Calculated properties

SnInPd2Sr, (100)-oriented slab, slab thickness of about 9 Å, surface indexed in the ordered cell / HSEsol / work function: 3.83 eV